Calculated properties

## CdAsP (I212121)
HSEsol results
formation energy from the elements: -0.12 eV/atom

## Zr4PtGa(102) surface (P4/mcc, No. 124)
r2SCAN results
specific surface energy: 1.93 J m⁻²

## MnCo (P4/nmm, No. 129)
r2SCAN results
net spin moment: 0.00 Bohr magnetons per atom

## ordered Sn0.9375Si0.0625H4 (P1, No. 1)
HSE06 results
theoretical energy gap including spin-orbit interaction: 6.12 eV

## In24RuSi11S36 (P1, No. 1)
r²SCAN+rVV10 results
formation energy from the elements: -0.55 eV/atom

## ordered Ga0.75Al0.25N(001) surface (Pm, No. 6)
HSE06, as a correction to r²SCAN+rVV10 results
HSE06 ionisation potential (IP): 6.48 eV
HSE06 electron affinity of the most stable surface: 2.72 eV

## TiAsTe(011) surface (Immm, No. 71)
PBEsol results
work function Φ: 4.83 eV

## Dy3U2Ru4(20-3) surface (C2/m, No. 12)
r2SCAN results
specific surface energy: 1.25 J m⁻²